Simulation summary

| Crystal | Symmetry | System | Method | Remark | Result |
|---|---|---|---|---|---|
| wurtzite AlN with Mg on 16.7% of the cation sites and Ti on 16.7% of the cation sites | - | stress-free, one quasi-random Al32Mg8Ti8N48 cell | r2SCAN | the same calculation in r2SCAN+rVV10 missed its lab check | electronic dielectric constant in the basal plane 4.93; ε∞ parallel to c 5.23 |
| reaction Ru(Me-amd)* + O* → Ru(CH3NC(CH3)NCH2)* + OH* on Ru(0001) | - | Me-amd: N,N'-dimethylacetamidinate | harmonic transition-state theory on optB88-vdW//rev-vdW-DF2 | the same calculation in rev-vdW-DF2 missed its lab check on barriers; the barrier may be too low, as DFT didn't follow the whole path | lg(kf/s⁻¹) at 200 °C, site-normalised, unit coverages -1.6; lg(kf/s⁻¹) at 300 °C, site-normalised, unit coverages 1.2; lg(kf/s⁻¹) at 400 °C, site-normalised, unit coverages 3.2; log10 kb (s⁻¹ per site, unit coverages) at 300 °C 3.2 |
| Cu₂O | #224 | vacancy–H complex (V_Cu–Hᵢ), ground-state structure at each charge state q | r2SCAN | not checked against measurements | minimum principal component of the elastic dipole tensor for q = 0 (positive = expansive) -13.7 eV; median of the three elastic dipole tensor eigenvalues for the defect with charge 0 (positive when the crystal tends to expand) -12.2 eV; largest eigenvalue of the defect force-dipole tensor at charge 0 (positive when the defect expands the lattice) -12.2 eV |
| the gas-phase reaction BMe3(AsH3) → BMe3 + AsH3 | - | - | CCSD(T)//PBE0-D3(BJ) | a ligand is only loosely held | bond dissociation energy at 298 K (as an enthalpy) 4.6 kJ mol⁻¹ |
| the reactant complex of the gas-phase ligand exchange VOCl3 + AlH3 → VH(O)Cl2 + AlH2Cl | - | singlet | ωB97X-D3(BJ) | - | scissile V–Cl bond distance 2.16 Å; Mayer bond order of the V–Cl bond broken in the reaction 1.16; scissile Al–H bond distance 1.78 Å; Mayer bond order of the Al–H bond broken in the reaction 0.36; d(V–H) for the bond formed by the reaction 1.74 Å; MBO of the V–H bond that forms in the reaction 0.56 |
| Si–H bond-breaking reaction of silicon with HCl in aqueous media (cluster model: SiH(SiH₃)₂–H) | - | explicit solvation by 3 extra waters, 1 molar etchant in preassociated form, direct channel, not via an adduct | ωB97M-V/C-PCM//B3LYP-D4 | this method missed its lab check | free energy of the pre-reaction complex with respect to the isolated reactants at 25 °C 36.6 kJ mol⁻¹; relative Gibbs free energy of the TS for Si–Cl formation, Si–H cleavage and 2 H transfers at 25 °C (separated reactants = 0) 107.8 kJ mol⁻¹; G_rel of the product complex (25 °C, reference: infinitely separated reactants) -20.8 kJ mol⁻¹ |
| BCl₃ adsorbate on a bare β-Ga₂O₃(010) slab | - | adsorbed without dissociation, 0.73/nm² | rev-vdW-DF2//r²SCAN+rVV10 | not checked against measurements; the surface is metastable, as it has a lower form; at best metastable, as a reacted form is lower in r2SCAN+rVV10 | energy of adsorption, negative when adsorption is favorable -2.08 eV |
| NMe3 adsorbed on bare cubic TaN(100), distorted | - | adsorbed without dissociation, 0.65/nm² | rev-vdW-DF2 | the thin slab distorts; the surface is metastable, as it has a lower form | shortest N(adsorbate)-Ta(surface) bond length 2.45 Å |